DFT results

Compound; Symmetry; Case; Functional; Remark; Result
Cu(OH)F(010) surface; P21/c; OH-terminated, with CuF beneath; r2SCAN+rVV10; -; "perpendicular relaxation of the outermost hydrogen atoms away from the slab's central plane -0.06 Å; perpendicular relaxation of the outermost oxygen atoms away from the slab's central plane -0.07 Å"
bonshtedtite (Na3Fe(CO3)(PO4)); -; (010) slab, terminated by a half-occupied layer of Na, with O beneath, from the bulk band edges; r2SCAN+U; -; ionization potential (IP) 3.65 eV
α-SnO; -; tin divacancy; HSE06; "the host may rearrange around v_Sn–v_Sn(-2); v_Sn–v_Sn(-4) may not be converged"; "(2-/4-) thermodynamic transition level above the valence band edge 0.31 eV; (2-/4-) thermodynamic transition level below the conduction band edge 0.30 eV"
Ca3YTi4O12(001) surface; Pm; terminated by 2 O, with Ca, O, 2 Ti and O beneath; r2SCAN; -; "surface energy averaged over both terminations 1.29 J/m2; average isotropic surface stress (positive = tensile) 0.4 N/m"
NiPt3; P63/mmc; (10-11) surface, ending in NiPt over 2 Pt; r2SCAN; -; "perpendicular relaxation of the outermost platinum atoms away from the slab's central plane -0.30 Å; perpendicular relaxation of the outermost nickel atoms away from the slab's central plane -0.27 Å"
Ruddlesden-Popper Ba2ZrO4; I4/mmm; neutral Zr vacancy, Zr-rich regime; r2SCAN; -; defect formation energy 15.63 eV
Ti3Sn7O20; Cmmm; Ti vacancy, on the 2a site, fractional coordinates 0, 0, 0; r2SCAN with HSE06 band edges; further charges may be stable; emission linewidth at 300 K for electron capture by the -3 charge state 0.60 eV
Ga2AlN3; Imm2; Gd-on-Ga substitution; r2SCAN with HSE06 band edges; 4f levels left out; "(+/0) thermodynamic transition level above the valence band edge 0.26 eV; (+/0) thermodynamic transition level below the conduction band edge 3.50 eV"